Calculated properties

Compound, Theory, Remark, E_elec(products) − E_elec(reactants) [eV], "Thermodynamic driving force as ΔG of reaction at 200 °C, each gas at 1 bar [eV]", "Thermodynamic driving force as ΔG of reaction at 300 °C, each gas at 1 bar [eV]", "Thermodynamic driving force as ΔG of reaction at 400 °C, each gas at 1 bar [eV]"
reaction Ir(C2H4)2Cp(g) + 9 HCOOH(g) → Ir(s) + 18 CO(g) + 31/2 H2(g), rev-vdW-DF2, "this method missed its lab check, putting depositions too far uphill", 21.03, 1.66, -1.56, -4.80
reaction MoI4(g) + SiH4(g) → Mo(s) + SiI4(g) + 2 H2(g), r²SCAN+rVV10//rev-vdW-DF2, "this method missed its lab check, putting depositions too far uphill", -1.40, -1.78, -1.85, -1.92